Calculated properties

With harmonic transition-state theory on r2SCAN+rVV10//rev-vdW-DF2, we obtain for the decomposition of surface-bound CCHCHC to 2 surface-bound CHC fragments on the Ru(10-11) facet (remark: the same calculation in rev-vdW-DF2 missed its lab check on barriers) a log10(kf/s⁻¹) at 200 °C of -1.6, a log10(kf/s⁻¹) at 300 °C of 1.1, a log10(kf/s⁻¹) at 400 °C of 3.0 and a log10 of the reverse rate constant in s⁻¹ at 300 °C, per site at unit coverages of 0.4.
Calculations on Pca21-phase ZrO₂ doped with 12.5% Gd and 6.25% Ti (cation-site basis) and containing 3.12% compensating O vacancies (O-site basis) (cell and ions relaxed to zero stress, single Zr₂₆Gd₄Ti₂O₆₂ SQS cell) with r2SCAN+rVV10 (remark: not checked against measurements; the polar phase is strongly distorted) yield an orientationally averaged ε∞ of 4.99.
With rev-vdW-DF2, we obtain for Ta(CH₃)₃Cl₂(ads) → Ta(CH₃)₃Cl(ads) + Cl(ads) on Si-terminated TaSi₂(10-12) a r(Ta···Cl) of the scissile bond in the transition structure of 3.19 Å, an imaginary frequency of the transition state (magnitude, rigid slab) of 119 cm-1, a net Bader charge of the adsorbate at the transition state of -1.16 e and a ZPE correction to the forward barrier of -0.02 eV.
With RPBE//rev-vdW-DF2, we obtain for MoO₂I/t-MoSi₂(112) (Si-terminated) (remark: the same calculation in rev-vdW-DF2 missed its lab check on binding energies; the surface itself rearranges) a ΔG_ads (harmonic approximation, 200 °C, 10 Pa) of -2.18 eV, a ΔG_ads (harmonic approximation, 300 °C, 10 Pa) of -1.87 eV and a ΔG_ads (harmonic approximation, 400 °C, 10 Pa) of -1.57 eV.
With r2SCAN, we obtain for an H atom (neighbours In at 1.90 Å (which has 5 O), Zn at 2.12 Å (4 O), Ga at 2.14 Å (4 O); nearest O at 2.50 and 2.52 Å) at interstitial H (charge -1; as H on metal; nearest metals In at 1.9 Å, Zn at 2.1 Å, Ga at 2.1 Å, Zn at 2.3 Å and In at 3.1 Å) in amorphous InGaZnO4 (remark: such values missed their lab check, which had only other elements; a learned potential made the glass; usually not the lowest form at this charge) a C_Q (e²qQ/h) of ²H of 0.035 MHz and a quadrupolar asymmetry parameter ηQ of 0.33.
With a collision-limit estimate on r2SCAN-D4//PBE0-D3(BJ), we obtain for the gas-phase reaction VCl → V + Cl (remark: not checked against measurements; a ground state's spin is unsure) a maximum possible log10 k∞ at 200 °C, k∞ in s⁻¹ of -38.3, a maximum possible log10 k∞ at 300 °C, k∞ in s⁻¹ of -29.0 and a maximum possible log10 k∞ at 400 °C, k∞ in s⁻¹ of -22.5.
Calculations on a single Bi adatom on monolayer h-BN (adsorbed without reacting with the surface) with PBEsol (remark: the same calculation in r2SCAN+rVV10 missed its lab check) yield an adatom adsorption energy vs. free atom, sign chosen so that positive means bound of 0.05 eV.
With ωB97M-V//r2SCAN+rVV10, we obtain for the reaction Zn(NH3)* + NH3(g) → Zn(NH3)2* at a top Zn atom (originally bonded to 4 F and 1 O) on surface-fluorinated wurtzite ZnO(10-10), θ(F) = 11.9 nm⁻² (periodic surface cell, 1.34 nm² in area) (remark: not checked against measurements; the surface is metastable, as it has a lower form) a ligand uptake energy (negative = exothermic) of -1.35 eV.
With optB88-vdW//r2SCAN+rVV10, we obtain for the reaction O-H* + MoO2Cl2 → O-MoO2Cl* + HCl at a full inhibitor layer of butylphosphonic acid (bound by BuPO3H2 + OH* → PC4H10O3* + H2O; 3.4 per nm²), less one molecule per cell, on OH-terminated a-MoO₃ (4.1 OH/nm²) as a model for molybdenum native oxide (1.46 nm² of surface per supercell) (remark: not checked against measurements; from a constrained structure, not a true saddle; one patch of a glass that a learned potential made; the products lie above the transition state; the reference layer relaxed to a lower form) a transition-state level, with the zero of energy at the separated reactants of -0.21 eV and a transition-state destabilization by the inhibitor (positive if raised), inhibited minus uninhibited surface at their respective best sites of -0.20 eV.
With r2SCAN+rVV10, we obtain for wurtzite AlN with Be on 16.7% of the cation sites and Ge on 16.7% of the cation sites (stress-free, one quasi-random Al32Be8Ge8N48 cell) a mass density of 3.770 g/cm³, an effective polar phonon frequency for E ⊥ c of 633 cm-1 and an effective polar phonon frequency parallel to c of 597 cm-1.
Calculations on an In atom (bonded to 5 O and 1 H; to 6 O without the defect; 2.19 Å from the defect) at interstitial H (charge -1; as H on metal; nearest metals In at 1.9 Å, In at 2.2 Å, In at 2.6 Å, In at 3.2 Å and In at 3.3 Å) in amorphous In-Ga-Zn oxide (In:Ga:Zn = 10:1:1) with r2SCAN (remark: such values missed their lab check, which had only other elements; a learned potential made the glass; usually not the lowest form at this charge) yield a ¹¹⁵In quadrupolar coupling constant C_Q of -255 MHz and a quadrupolar asymmetry parameter ηQ of 0.68.
Calculations on MoCl5 adsorbed on a full inhibitor layer of acetic acid (bound by AcOH + OH* → C2H3O2* + H2O; 3.4 per nm²) on a-SiO₂ (4.1 OH/nm²) (surface cell area 1.45 nm², p = 10 Pa) with transition-state theory on optB88-vdW//r2SCAN+rVV10 (remark: not checked against measurements; one patch of a glass that a learned potential made; the slab has a lower form; with estimated vibrations) yield a log10 of the equilibrium fractional coverage by the intact molecule at 400 °C, ignoring reactions of -4.8.
With HSE06//r2SCAN+rVV10, we obtain for initially bare Si0.5Ge0.5(100), with buckled dimers (p(2×2)), after adsorbing 13.1 F per nm² (periodic surface cell, 1.23 nm² in area) (remark: a rebuilt layer, which a real surface needn't reach; one random arrangement of the alloy; r2SCAN+rVV10 missed its lab check on level shifts) a ΔE_vac vs. the unmodified surface (referenced to the potential deep in the slab) of 1.38 eV.
Calculations on P in an interstitial position (Pᵢ) in tungstenite (tungsten(IV) sulfide) (space group P6₃/mmc, no. 194) (Δμi = 0 for all elements, relative to the elemental phases) with rev-vdW-DF2 with HSE06 band edges (remark: a lower state may be missing; not checked against measurements) yield a defect formation energy E^f for a mid-gap Fermi level of 3.03 eV and a most stable charge state with the Fermi level at midgap of -1 e.
Calculations on V_Ru on RuSi(210) (CsCl prototype, Si termination) (unreconstructed surface, lowest-energy termination) with r2SCAN + transition-state theory with r2SCAN vibrations (remark: this method missed its lab check on pure metals' adatoms; this ideal face wouldn't be stable in equilibrium) yield a lg D_defect (D in cm²/s, 300 °C, along [001]) of -10.0.
Calculations on the reaction In* + 3 F* + 2 Hhfac(g) → In vacancy + InF(hfac)2(g) + 2 HF(g) at a top In atom (originally bonded to 3 O and 3 F) on fluorinated (111) surface of cubic bixbyite In₂O₃, 3.4 F atoms/nm² (periodic surface cell, 1.78 nm² in area) with rev-vdW-DF2//r2SCAN+rVV10 (remark: r2SCAN+rVV10 missed its lab check on which materials etch) yield a total reaction energy per atom removed of 4.50 eV.